First-principles data

r²SCAN run on B2 YMg [#221], silver replacing yttrium, 1 in 16 finished: cell length a = 3.787 Å, ⟨d_NN⟩ (dopant site, 8-fold coordination) = 3.116 Å, volumetric strain based on volume per atom = -1.792 %
PBEsol run on orthorhombic TaTiSi4 [#22] finished: cell length a = 4.771 Å, cell parameter along the b axis = 8.237 Å, length of lattice vector c = 8.577 Å, D_calc = 6.723 g/cm³, mean nearest-neighbor separation = 2.532 Å, minimum distance between any two atoms = 2.515 Å
PBE run on tetragonal Co2SiO4 [#141], aluminum replacing silicon, 1 in 4 finished: cell length a = 5.777 Å, length of lattice vector c = 8.170 Å, ⟨d_NN⟩ (dopant site, 4-fold coordination) = 1.788 Å, volumetric strain based on volume per atom = 0.945 %
PBEsol run on tetragonal InSc3YN5 [#107], carbon replacing nitrogen (next to 2 Sc and 4 Y), 1 in 25 finished: cell length a = 3.260 Å, length of lattice vector c = 22.97 Å, ⟨d_NN⟩ (dopant site, 6-fold coordination) = 2.351 Å, volumetric strain based on volume per atom = 0.469 %
PBE run on rhombohedral MnCdO2 [#166], aluminum replacing manganese, 1 in 7 (remark: not the ground state) finished: cell length a = 3.238 Å, length of lattice vector c = 16.22 Å, ⟨d_NN⟩ (dopant site, 6-fold coordination) = 2.000 Å, volumetric strain based on volume per atom = -0.830 %
PBEsol run on rhombohedral ordered Sn0.25Si0.25Ge0.5 [#160], indium replacing tin, 1 in 7 finished: cell length a = 4.098 Å, length of lattice vector c = 20.43 Å, ⟨d_NN⟩ (dopant site, 4-fold coordination) = 2.573 Å, volumetric strain based on volume per atom = -0.327 %
PBEsol run on CaGeN2 [I-42d] finished: cell length a = 5.419 Å, length of lattice vector c = 7.100 Å, D_calc = 4.483 g/cm³, mean nearest-neighbor separation = 2.004 Å, average bond length from Ge to its 4 closest atoms = 1.871 Å; vs expt.: a = 5.426, c = 7.154 Å (chalcopyrite)
PBEsol run on tetragonal Cu2Ni2N [#123], aluminum replacing copper, 8.33% Al finished: cell length a = 3.782 Å, length of lattice vector c = 3.638 Å, ⟨d_NN⟩ (dopant site, 2-fold coordination) = 1.976 Å, volumetric strain based on volume per atom = 0.556 %
PBEsol run on orthorhombic ordered Sc0.5Al0.5N [#59] finished: cell length a = 3.004 Å, cell parameter along the b axis = 4.361 Å, length of lattice vector c = 5.995 Å, D_calc = 4.227 g/cm³, mean nearest-neighbor separation = 2.074 Å, minimum distance between any two atoms = 2.028 Å
PBEsol run on monoclinic SiO2 [#5], arsenic replacing oxygen (site 5 of 5), 1 in 24 finished: cell length a = 6.862 Å, cell parameter along the b axis = 7.534 Å, length of lattice vector c = 6.926 Å, ⟨d_NN⟩ (dopant site, 2-fold coordination) = 2.284 Å, volumetric strain based on volume per atom = 0.632 %
r²SCAN run on InAl2N3 [P3m1] finished: cell length a = 3.238 Å, length of lattice vector c = 15.93 Å
PBEsol run on monoclinic AlGaAsSb [#6] finished: cell length a = 7.228 Å, cell parameter along the b axis = 4.184 Å, length of lattice vector c = 13.85 Å, β (conventional cell) = 100.2 degrees
PBEsol run on tetragonal Cu2TiHfGe2 [#107] finished: cell length a = 3.683 Å, length of lattice vector c = 13.21 Å, D_calc = 9.245 g/cm³, mean nearest-neighbor separation = 2.551 Å, minimum distance between any two atoms = 2.491 Å
PBE run on AgPdAl2 [Fm-3m] finished: cell length a = 6.269 Å, D_calc = 7.232 g/cm³, mean nearest-neighbor separation = 2.715 Å, minimum distance between any two atoms = 2.715 Å
PBE run on rhombohedral CrZr2HfN4 [#160], molybdenum replacing chromium, 1 in 4 finished: cell length a = 3.210 Å, length of lattice vector c = 30.35 Å, ⟨d_NN⟩ (dopant site, 6-fold coordination) = 2.225 Å, volumetric strain based on volume per atom = 1.129 %
PBE+D3(BJ) run on trigonal GaInSeTe [#156] finished: cell length a = 4.063 Å, length of lattice vector c = 16.56 Å, D_calc = 5.488 g/cm³, mean nearest-neighbor separation = 2.647 Å, mean layer spacing = 8.280 Å
PBE run on trigonal NiCoAs2 [#164] finished: cell length a = 3.608 Å, length of lattice vector c = 5.015 Å, D_calc = 7.856 g/cm³, mean nearest-neighbor separation = 2.419 Å, minimum distance between any two atoms = 2.406 Å
LDA run on rhombohedral AuPd [#166] finished: cell length a = 2.800 Å, length of lattice vector c = 13.61 Å, D_calc = 16.35 g/cm³, mean nearest-neighbor separation = 2.786 Å, minimum distance between any two atoms = 2.786 Å
PBE run on orthorhombic LiHS [#54] finished: cell length a = 12.36 Å, cell parameter along the b axis = 3.940 Å, length of lattice vector c = 7.878 Å
PBE run on monoclinic MgI2O6 [#4], fluorine replacing oxygen (site 1 of 6), 4.17% F finished: cell length a = 5.553 Å, cell parameter along the b axis = 5.453 Å, length of lattice vector c = 9.496 Å, average nearest-neighbor distance at the doped site = 1.979 Å, volumetric strain based on volume per atom = 1.386 %
r²SCAN run on MgZnSSe [P3m1] finished: cell length a = 3.998 Å, length of lattice vector c = 13.12 Å, D_calc = 3.671 g/cm³, mean nearest-neighbor separation = 2.407 Å, minimum distance between any two atoms = 2.333 Å
PBE+D3(BJ) run on monoclinic As2Se3 [#12], phosphorus replacing selenium (site 1 of 3), 1 in 18 finished: cell length a = 13.37 Å, cell parameter along the b axis = 3.691 Å, length of lattice vector c = 9.227 Å, ⟨d_NN⟩ (dopant site, 3-fold coordination) = 2.422 Å, volumetric strain based on volume per atom = -0.903 %
PBE+D3(BJ) run on ZnSiN2 [R3m] finished: cell length a = 3.057 Å, length of lattice vector c = 15.55 Å, D_calc = 4.809 g/cm³, mean nearest-neighbor separation = 1.779 Å, average bond length from Zn to its 4 closest atoms = 1.977 Å
PBE+D3(BJ) run on trigonal Sn3Ti2S5Se5 [#156] finished: cell length a = 3.644 Å, length of lattice vector c = 29.21 Å